DFT results

| Compound | Symmetry | Case | Functional | Remark | Result |
|---|---|---|---|---|---|
| CCO adsorbed on Ru(10-15) | - | - | rev-vdW-DF2 | - | net QTAIM charge on the adsorbate -1.00 e; work function change upon adsorption at one adsorbate per 1.35 nm² 0.21 eV; harmonic ν_max of the adsorbate 1308 cm-1 |
| substrate-free film of 2 cation layers cut parallel to (0001) from a wurtzite-type AlN crystal (P63mc) | - | 2×2 cell, with 3 × (OH⁻ added on the positive face and H⁺ added on the negative face) per 33 Å² cell, faces named by its polarization as cut | HSE06 on r2SCAN+rVV10 geometries | not checked against measurements; the film left that phase as it relaxed, and what it became depends on the search; the phase may yet survive in DFT; sensitive to the arrangement of H; the k-mesh can miss a band edge | IE (positive polar face) 5.41 eV; ionization potential (IP) of the negative polar face 4.81 eV; electron affinity (EA) on the face with positive polarisation charge 1.58 eV; electron affinity of the negative polar surface 0.98 eV; calculated energy band gap (counting any surface states) 3.82 eV |
| reaction Hhfac* → hfac* + H* on Rh(111) | - | Hhfac: hexafluoroacetylacetone (enol), hfac: hexafluoroacetylacetonate | rev-vdW-DF2 | not checked against measurements | reaction energy for separately adsorbed reactants and products -0.07 eV |
| α-cristobalite SiO2(101) with a surface NH2 density of 4.9 nm⁻² | - | band of the symmetric N-H stretch of NH2 bonded to Si (4 modes per cell) at the reacting site after the step N-H* + HfCl4 → N-HfCl3* + HCl, 1.6 nm² surface cell | HSE06-D3(BJ) | not checked against measurements; one of several forms of this termination; the product may have lower forms | IR intensity per cell with the field normal to the surface 25 km/mol |
| wurtzite Al0.75Sc0.25N containing 16.7 at.% yttrium relative to total cations | - | (0001) film, ε_xx = ε_yy = -1%, single SQS cell (Al28Sc12Y8N48), single ferroelectric domain | PBEsol | the same calculation in r2SCAN+rVV10 missed its lab check | effective d33 of a film clamped by its substrate, along the film normal 12.89 pm/V |
| layered hexagonal AlN alloyed with B (2.08% of the cation sublattice), flat layers imposed | - | no applied stress, one SQS realization with cell contents Al47BN48 | PBEsol | not checked against measurements | a-axis lattice parameter 3.281 Å; cell parameter c 4.168 Å |
| SiH3-SiH3 + HF reaction in water (Si–Si cleavage, cluster model of Si) | - | extra explicit waters: 3, etchant: 1 M, mechanism: associative | ωB97M-V/SMD//B3LYP-D4 | this method missed its lab check | electronic energy of the reactant complex relative to the isolated reactants -13.1 kJ/mol; ΔE_elec of TS1 (Si–F formation, 2 H transfers) vs. separated reactants 38.2 kJ/mol; ΔE_el(separated reactants → intermediate adduct) 36.2 kJ/mol; electronic energy of the second transition state relative to the separated reactants (Si-Si breaks and 2 H transfers) 69.1 kJ/mol; electronic energy change from the isolated reactants to the product complex -104.4 kJ/mol |
| InGaZnO4 (IGZO) | #10 | V_Zn–Ga_Zn center, Ga and Zn ordered in rows, charge 0, spin 1/2, about Cs symmetry, nucleus: O with 3 In at 2.22 Å, with the most spin | HSE06 | this charge is never the stable one | ¹⁷O A-tensor eigenvalue of smallest magnitude 75.8 MHz; ¹⁷O principal hyperfine coupling constant (middle by magnitude) 76.1 MHz; ¹⁷O HFC principal value A_ii (greatest in magnitude) -298 MHz; core correction A_1c to the ¹⁷O Fermi-contact hyperfine coupling 108 MHz |
| Al3Sc (scandium trialuminide) | #221 | freestanding 4.01 nm thick membrane with (111) surface orientation, made, 17-atomic-layer film with current flowing along [10-1] at 300 K | RPBE on rescaled r2SCAN geometries | not checked against measurements | ballistic conductance per unit width G/W 21.3 G₀/nm; ballistic conductance per unit cross-sectional area 0.406 ×10¹⁵ S/m²; specific ballistic conductance (G/A) divided by its bulk value 0.724; conductivity relative to bulk at the same constant relaxation time 0.521 |
| wurtzite-type ZnO containing Ga at 8.33% of cation sites and charge-balancing cation vacancies at 4.17% of cation sites | - | no applied stress, one SQS realization with cell contents Zn42Ga4O48 | r²SCAN | not checked against measurements | ε_11^S (static, ⊥ c) 8.76; static dielectric constant along c at fixed strain 10.05 |
| Ge (germanium) | - | Zr_Ge defect | HSE06 | - | d_NN(Zr–Ge) at q = 0 2.56 Å; magnitude of the Zr displacement from its lattice site for defect charge 0 1.13 Å |
| surface-hydroxylated m-HfO2(-111) (2.3 OH_t and 2.3 OH_br per nm²) | - | Hf atom (bonded to 3 N and 5 C) of intact adsorbed HfCp(NMe2)3, adsorbate coverage of 0.76 per nm² | HSE06 ΔSCF on r2SCAN+rVV10 geometries | not checked against measurements; less sure for a transition metal in a compound | Hf 4f7/2 XPS chemical shift relative to hafnium bonded to 3 N and 5 C in gaseous cyclopentadienyl tris(dimethylamino)hafnium 0.80 eV |
| cyclic C(CH3)CH2CH2CHCH adsorbed on the Ir(111) surface | - | - | rev-vdW-DF2 | - | net QTAIM charge on the adsorbate -0.02 e; work function change upon adsorption at one adsorbate per 1.03 nm² -1.13 eV; harmonic ν_max of the adsorbate 3006 cm-1 |
| gas-phase reaction Sr(OAc)2 → Sr(OAc) + OAc | - | - | r2SCAN-D4//PBE0-D3(BJ) | not checked against measurements | DH_298 (bond dissociation enthalpy) 496.2 kJ/mol |
| SiHBr3* → SiBr3* + H* on C49 TiSi2(021) (Si-terminated, a < c < b setting) | - | - | r2SCAN+rVV10//rev-vdW-DF2 | the same calculation in rev-vdW-DF2 missed its lab check | activation energy from the adsorbed reactant 0.17 eV; transition-state level on the energy profile, with the gas-phase reactant as zero -0.26 eV |
| single Au atom adsorbed on the pristine β-Si3N4(0001) surface | - | - | r2SCAN+rVV10 | the surface is metastable, as it has a lower form | d_min(adatom–N) at the saddle point of the lowest-energy hopping path 2.14 Å; vertical distance above the clean surface's outermost atom at the saddle of the minimum-barrier hop 1.44 Å; Bader partial charge at the lowest-barrier hop's transition state -0.07 e; absolute value of the Hirshfeld-projected spin moment on the adatom, easiest-hop TS 0.69 μB |
| BN | F-43m | Fe on B's site, neutral, 5 unpaired electrons, 1e20 defects/cm³ | PBEsol (partly with r2SCAN force constants) + T-matrix and Boltzmann transport | the same calculation in r2SCAN missed its lab check; leaves out scattering by the defect's spin or reorientation | LTC at 300 K with the defect modelled solely by its mass difference ΔM 390 W/m·K; κ_L (300 K, defect IFC perturbation only) 465 W/m·K |
| a-InGaZnO (In:Ga:Zn = 1:1:2) | - | O atom (bonded to 2 In and 1 Ga; 3.38 Å from the defect) at an O vacancy holding one H (charge +1; as H on metal; the missing O was bonded to 2 In and 2 Zn; nearest metals Zn at 1.9 Å, In at 2.1 Å, In at 2.5 Å, Zn at 3.0 Å and Ga at 3.4 Å) | r²SCAN | not checked against measurements; a learned potential made the glass; without the cell's charged background, about 0.2 eV higher per unit of positive charge; with the core hole its sign may differ | initial-state ΔBE(O 1s) vs. the O mean in the defect-free film 0.36 eV; initial-state oxygen 1s core-electron binding energy minus that of the same atom without the defect 0.18 eV |
| H adatom on Ni/Si-terminated NiSi(111) at an initial Cl coverage of 3.5 nm⁻² | - | supercell area of 1.16 nm² | rev-vdW-DF2 | this method missed its lab check on clean surfaces; the layer rearranges into a higher form than its reference, and a lower one may exist | ΔE_form, H2(g) reference -0.09 eV; change in E_ads with respect to the pristine surface (positive = less strongly bound) 0.52 eV |
| oxygen-vacancy–nitrogen complex near the interface of an amorphous HfO2 film on amorphous InGaZn4O7 | - | in the amorphous HfO2, 0.2 Å away from interface 1 | HISS | one site in one model; shallow levels aren't counted; includes a wider rearrangement of the stack | lowest-formation-energy charge state with the Fermi level at the valence band edge of amorphous InGaZn4O7 3 e; equilibrium defect charge in the n-type limit, E_F = E_C of amorphous InGaZn4O7 -1 e |
| dissociative (e,2e) reaction of gas-phase FeH(CO)4 leading to neutral Fe(CO)4 and the H⁺ ion | - | - | PBE0-D3(BJ)//ωB97X-D3(BJ) | not checked against measurements; a ground state's spin is unsure | 0 K thermochemical threshold energy 16.10 eV |
| all-amorphous HfO2-on-SiO2 stack | - | Si atom (bonded to 4 O at 1.61 to 1.64 Å; 5.6 Å from the defect's centre; 5.3 Å into the amorphous SiO2 from the interface) at interstitial H (charge -1; 3.0 Å into the amorphous SiO2 from the interface) in a stack | r2SCAN ΔSCF on HSE06 geometries | atoms' shifts narrowly missed their lab check; one small model of the interface; includes a wider rearrangement of the stack; the frozen core made Si's shifts 12% too large in test molecules | ΔBE (Si 2p, same atom, with defect minus without) -0.02 eV |
| alpha-alumina | - | O_i–Si_Al center, in the q = +1 charge state | r²SCAN | - | QTAIM charge of a single O atom 0.8 Å away from the defect centre -0.83 e; QTAIM charge of a single O atom 1.8 Å away from the defect centre -1.63 e; Bader charge on a single O atom at 1.9 Å from the defect centre, the lower of 2 distinct values there -1.66 e; q_Bader(O) for one atom 1.9 Å from the defect center (higher of 2 distinct values at this distance) -0.93 e; QTAIM charge of a single O atom 2.1 Å away from the defect centre -1.66 e; QTAIM charge of a single O atom 2.2 Å away from the defect centre -1.66 e |
| a-InGaZnO (In:Ga:Zn = 1:3:2) | - | Zn atom (bonded to 4 O at 1.89 to 2.07 Å), quenched, defect-free, sample ID 1 | r2SCAN with semicore states | such values missed their lab check; a learned potential made the glass | ⁶⁷Zn quadrupole coupling constant (C_Q) 22.3 MHz |